First-principles data

compound  symmetry  system  theory  frequency at which the normalised accumulated lattice thermal conductivity for 100 nm crystallites reaches 50% [1/cm]  frequency at which the normalised accumulated lattice thermal conductivity for 100 nm crystallites reaches 90% [1/cm]
SrCa8As6 (strontium calcium arsenide)  R-3  T = 300 K  r2SCAN+rVV10  56  129
MgPSe2S  C2/m  T = 600 K  r2SCAN+rVV10  48  92